InAlGa2Sb4 (I-4) | hybrid DFT (HSE06) (remark: doubtful: it includes the strain energy of another functional's geometry) | ΔE$_{mix}$ vs. I-42m InAl$_3$Sb$_4$ and I-42m InGa$_3$Sb$_4$: 0.725 meV/atom